First-principles data

Q: What does BLYP give for Bi substituting for Sn (site 2 of 4) in Au6CuInSn8 (space group P-3m1) (1 in 24) (remark: doubtful)?
A: The density of states within about 0.4 eV of the Fermi level is 0.363 states/eV per atom.

Task: estimate the BEEF-vdW result for FePtNi2 intermetallic (space group P4/mmm).
Answer: density of states within about 0.4 eV of the Fermi level 0.920 states/eV per atom, spin polarisation near the Fermi level -60.15 % and largest spin moment on one atom 3.030 μB

Task: estimate the DFT-PBEsol result for Y3PSb2 (space group Fmmm).
Answer: density of states within about 0.4 eV of the Fermi level 0.144 states/eV per atom, shear modulus (Hill average) 42.62 GPa, Young's modulus (Hill average) 106.7 GPa, Poisson's ratio (Hill average) 0.252, longitudinal speed of sound in a polycrystal 4.759 km/s and transverse speed of sound in a polycrystal 2.740 km/s

Task: estimate the DFT-PBEsol result for FePt2Ni intermetallic (space group P4mm).
Answer: density of states within about 0.4 eV of the Fermi level 1.162 states/eV per atom, spin polarisation near the Fermi level -25.70 % and largest spin moment on one atom 2.851 μB